Calculated properties

PBE0-D3(BJ) predicts that the gas-phase reaction GaH2(OtBu) → GaH2 + OtBu has an initial-state Ga-O bond length for the ligand that is lost of 1.776 angstrom, a Wiberg-Mayer bond order to the leaving group (total) of 0.91, a reciprocal of the compliance constant of the bond that breaks of 367 N/m, a Bader fragment charge of the leaving ligand before dissociation of -0.64 e and a bond snapping energy (electronic, unrelaxed fragments) of 401 kJ/mol.

PBE0-D3(BJ) gives the gas-phase reaction GaH2(OiPr) → GaH2 + OiPr an initial-state Ga-O bond length for the ligand that is lost of 1.774 angstrom, a Wiberg-Mayer bond order to the leaving group (total) of 0.91, a reciprocal of the compliance constant of the bond that breaks of 377 N/m, a Bader fragment charge of the leaving ligand before dissociation of -0.64 e and a bond snapping energy (electronic, unrelaxed fragments) of 404 kJ/mol.

PBE0-D3(BJ) gives the gas-phase reaction GaCl3(OMe2) → GaCl3 + Me2O an initial-state Ga-O bond length for the ligand that is lost of 2.038 angstrom, a Wiberg-Mayer bond order to the leaving group (total) of 0.35, a reciprocal of the compliance constant of the bond that breaks of 99 N/m, a Bader fragment charge of the leaving ligand before dissociation of 0.08 e and a bond snapping energy (electronic, unrelaxed fragments) of 132 kJ/mol.

PBE0-D3(BJ) gives the gas-phase reaction GaMe3(OMe2) → GaMe3 + Me2O an initial-state Ga-O bond length for the ligand that is lost of 2.229 angstrom, a Wiberg-Mayer bond order to the leaving group (total) of 0.27, a reciprocal of the compliance constant of the bond that breaks of 42 N/m, a Bader fragment charge of the leaving ligand before dissociation of 0.04 e and a bond snapping energy (electronic, unrelaxed fragments) of 64 kJ/mol.

PBE0-D3(BJ) predicts that the gas-phase reaction GaMe2(OAc) → GaMe2 + OAc has an initial-state Ga-O bond length for the ligand that is lost of 2.033 angstrom, a Wiberg-Mayer bond order to the leaving group (total) of 0.80, a Bader fragment charge of the leaving ligand before dissociation of -0.71 e and a bond snapping energy (electronic, unrelaxed fragments) of 499 kJ/mol.